{"compound": "the product complex of the gas-phase protolysis Ni(CH2CHCH2)2 + CH3OH → Ni(CH2CHCH2)(CH3O) + CH3CHCH2", "system": "singlet", "method": "ωB97X-D3(BJ)", "d(Ni–C) for the bond broken by the reaction [angstrom]": 2.12, "Mayer bond order of the reaction's scissile Ni–C bond": 0.90, "d(H–O) for the bond broken by the reaction [angstrom]": 2.48, "Mayer bond order of the reaction's scissile H–O bond": 0.00, "distance between the Ni and O atoms that become bonded in the reaction [angstrom]": 1.82, "Mayer bond order of the Ni–O bond formed in the reaction": 0.73}
{"compound": "gaseous Ni(CO)3(PH3)", "system": "name: tricarbonyl(phosphine)nickel", "method": "ωB97X-D3(BJ)", "central atom–ligand distance d(Ni–C) [angstrom]": 1.818, "Ni–P interatomic distance [angstrom]": 2.207, "carbon–nickel–carbon angle [°]": 112, "angle C-Ni-P [°]": 107}
{"compound": "transition state of the gas-phase silylation Ni(CH2CHCH2)Cp + SiH2Cl2 → Ni(SiHCl2)Cp + CH3CHCH2", "system": "singlet-state reaction", "method": "ωB97X-D3(BJ)", "breaking Ni–C bond length [angstrom]": 1.98, "Mayer bond order of the scissile nickel–carbon bond": 0.82, "breaking H–Si bond length [angstrom]": 2.24, "Mayer bond order of the scissile hydrogen–silicon bond": 0.12, "length of the developing nickel–silicon bond [angstrom]": 2.17, "Mayer bond order of the forming Ni-Si bond": 0.80}
{"compound": "the transition state of the gas-phase protolysis Ni(CH2CHCH2)2 + N2H4 → Ni(CH2CHCH2)(NH2NH) + CH3CHCH2", "system": "singlet path", "method": "ωB97X-D3(BJ)", "breaking Ni–C bond length [angstrom]": 2.12, "Mayer bond order of the scissile nickel–carbon bond": 0.74, "breaking H–N bond length [angstrom]": 1.41, "Mayer bond order of the scissile hydrogen–nitrogen bond": 0.33, "length of the developing nickel–nitrogen bond [angstrom]": 1.89, "Mayer bond order of the forming Ni-N bond": 0.73}
{"compound": "transition state of the gas-phase protolysis NiCp2 + HI → NiCpI + CpH", "system": "triplet pathway", "method": "ωB97X-D3(BJ)", "breaking Ni–C bond length [angstrom]": 2.12, "Mayer bond order of the scissile nickel–carbon bond": 1.27, "breaking H–I bond length [angstrom]": 1.65, "Mayer bond order of the scissile hydrogen–iodine bond": 0.84, "length of the developing nickel–iodine bond [angstrom]": 3.23, "Mayer bond order of the forming Ni-I bond": 0.18}
{"compound": "transition state for conversion of Ni(CH₂CHCH₂)₂ and CH₃OH into Ni(CH₂CHCH₂)(CH₃O) and CH₃CHCH₂ by homogeneous vapor-phase protonolysis", "system": "singlet-state reaction", "method": "ωB97X-D3(BJ)", "breaking Ni–C bond length [angstrom]": 2.09, "Mayer bond order of the scissile nickel–carbon bond": 0.77, "breaking H–O bond length [angstrom]": 1.24, "Mayer bond order of the scissile hydrogen–oxygen bond": 0.38, "length of the developing nickel–oxygen bond [angstrom]": 1.87, "Mayer bond order of the forming Ni-O bond": 0.48}
{"compound": "gaseous Ni(CO)2", "method": "PBE0-D3(BJ)", "Ni-C internuclear separation (center-ligand) [angstrom]": 1.748, "IAO charge on the central Ni [e]": 0.23, "Bader charge of the central Ni atom [e]": 0.35}
{"compound": "gaseous Ni(CO)3(NCMe)", "system": "NCMe: acetonitrile", "method": "PBE0-D3(BJ)", "Ni-C internuclear separation (center-ligand) [angstrom]": 1.787, "Ni-N internuclear separation (center-ligand) [angstrom]": 1.955, "IAO charge on the central Ni [e]": 0.66, "Bader charge of the central Ni atom [e]": 0.54}
{"compound": "intermediate of the gas-phase ligand exchange Ni(CH2CHCH2)Cp + AlCl3 → NiCpCl + Al(CH2CHCH2)Cl2", "system": "singlet state, after bond formation but before bond cleavage", "method": "ωB97X-D3(BJ)", "remark": "spin-contaminated", "d(Ni–C) for the bond broken by the reaction [angstrom]": 2.07, "Mayer bond order of the reaction's scissile Ni–C bond": 1.04, "d(Al–Cl) for the bond broken by the reaction [angstrom]": 2.25, "Mayer bond order of the reaction's scissile Al–Cl bond": 0.69, "distance between the Ni and Cl atoms that become bonded in the reaction [angstrom]": 2.25, "Mayer bond order of the Ni–Cl bond formed in the reaction": 0.59}